Simulation summary

r²SCAN run on In-site-doped InAs (F-43m) with 2.8×10²⁰ Ca atoms per cm³ (1.56% of that sublattice), r2SCAN+rVV10-optimized lattice of the undoped material, ordered uncharged dopants (remark: not checked against measurements) finished: change in the Fermi level's distance below the VBM on including SOC (rigid bands of the undoped host holding as many holes) = 0.083 eV